SiH3SiH2 adsorbed on Co/Si-terminated CoSi(100) precovered with 1.3 iPr-amd per nm², 1.56 nm² cell, iPr-amd: N,N'-diisopropylacetamidinate
functional: optB88-vdW//rev-vdW-DF2
remark: the same calculation in rev-vdW-DF2 missed its lab check on clean surfaces; the clean surface's cell may differ in width
change in adsorption energy relative to the clean surface (positive = weaker binding): -0.15 eV

indium gallium oxide (amorphous, 3 In per 1 Ga), O atom (of a hydroxyl; neighbours In at 2.19 Å (which has 5 O), In at 2.21 Å (6 O); H at 0.972 Å; 0.97 Å from the defect) at interstitial H (charge +1; as a hydroxyl; nearest metals In at 2.4 Å, In at 2.6 Å, Ga at 2.8 Å, In at 2.8 Å and In at 3.0 Å)
functional: r2SCAN with a full core hole
remark: such values missed their lab check; a learned potential made the glass; includes a lasting rearrangement of the glass
chemical shift of the O K absorption edge onset vs. the same atom with the defect absent: 2.10 eV
defect-induced shift of the same atom's O K-edge absorption centroid: 0.75 eV

amorphous phase of In-Ga-Zn-O with 1:1:4 cation stoichiometry, H atom (of a hydroxyl; nearest O at 0.992 and 1.84 Å; its O has Zn at 1.99 Å (which has 4 O), Ga at 2.01 Å (4 O), Zn at 2.25 Å (4 O)) at interstitial H (charge +1; as a hydroxyl; nearest metals Zn at 2.4 Å, Ga at 2.4 Å, Zn at 2.6 Å, In at 2.7 Å and Ga at 3.3 Å)
functional: HSE06 on r2SCAN geometries
remark: such values missed their lab check, which had only other elements; a learned potential made the glass; includes a lasting rearrangement of the glass
²H QCC (C_Q): 0.217 MHz
EFG asymmetry parameter η: 0.09

Be/Zr co-substituted wurtzite AlN with cation-site fractions of 8.33% Be and 8.33% Zr, zero pressure, single Al40Be4Zr4N48 SQS realization, uniform (no nucleation or domain walls) switching through the layered hexagonal structure
functional: DFT-r2SCAN
remark: the same calculation in r2SCAN+rVV10 missed its lab check; real films switch at far lower fields
intrinsic switching field from the maximum slope of the energy path, forward: 22.2 MV/cm
homogeneous-switching coercive field from the path's steepest slope, backward: 23.5 MV/cm

aqueous-phase [Mn(C2O4)(H2O)4]+, octahedral, quintet, ligand bound by 2 carboxyl O; ligand, in any protonation state: oxalate
functional: B3LYP-D4/C-PCM with 12 explicit outer waters
⟨r(Mn–O_carboxyl)⟩: 1.923 Å
d_avg(Mn–OH₂): 2.098 Å
number of H-bonds donated to outer-shell waters: 7
number of hydrogen bonds accepted from outer-sphere water molecules: 2

bare (010) β-Ga2O3, surface O atom (bonded to Ga, and to C of the adsorbate; 0.4 Å above the adsorbate-free surface's top heavy atom) beside intact adsorbed hexafluoroacetylacetone (enol), coverage 0.73 × 10¹⁴ cm⁻²
functional: r2SCAN+rVV10
remark: the surface is metastable, as it has a lower form; at best metastable, as a reacted form is lower; a bond of the surface opens
internuclear distance of the oxygen-gallium bond: 1.86 Å
bond length between surface O and adsorbate C: 1.38 Å

wurtzite zinc oxide (space group P63mc), Tc-for-Zn substitution, N↑ − N↓ equivalent to 2 μB at q = +3 and 1 μB at q = +2
functional: DD-r2SCAN
remark: the spin is unsure; such barriers missed their lab check, and real ones can be far lower
ΔEb for e⁻ capture (Marcus), initial charge state +3: 0.14 eV
classical h⁺ capture barrier (CCD curve crossing, q_initial = +2): 0.25 eV
hole capture barrier from Marcus theory (initial charge state +2): 0.20 eV

gallium zinc oxide (amorphous, 5 Ga per 1 Zn), H on metal at an O vacancy holding one H (charge -1; with two electrons trapped on metals)
functional: HSE06 on r2SCAN geometries
remark: such values missed their lab check, which had only other elements; a learned potential made the glass; some sites include a lasting rearrangement of the glass
average absolute quadrupolar coupling constant C_Q of H-2, 8 sites bonded to 1 Ga and 1 Zn: 0.067 MHz

Ta_Ni at the Σ3 (111)[1-10] STGB in CsCl-type NiAl, solute swapped for a Ni atom 1.2 Å from the plane of the boundary, one per 0.57 nm² of boundary area
functional: DFT-r2SCAN
remark: not checked against measurements
impurity segregation energy with respect to a substitutional lattice site in bulk NiAl (negative if bound): 0.09 eV

Al(CH3CH(CH2)CH3)Cl adsorbed on Al-terminated D023-ZrAl3(110)
functional: RPBE//rev-vdW-DF2
remark: the same calculation in rev-vdW-DF2 missed its lab check
ΔE_form (ref. Al(s), CH4(g), HCl(g), H2(g)): 1.49 eV

wurtzite AlN (space group P63mc), C on N's site next to a vacancy of Al, net spin 0 μB at charge +2 and 1 μB at charge +1
functional: DD-r2SCAN
remark: it has rearranged away from the named sites; the same atoms are lower as another defect; one charge is never the lowest (negative U); an unsure charge correction
(+2/+1) level relative to the valence band maximum: 3.18 eV
(+2/+1) level's depth below the conduction band minimum: 3.47 eV

gaseous S(NHMe)(NEtMe)⁺, doublet, cation of: (ethylmethylamido)(methylamido)sulfur
functional: ωB97X-D3(BJ)
center-to-ligand d_min(S–N): 1.616 Å
center-to-ligand d_max(S–N): 1.647 Å
N-S-N bond angle: 105 deg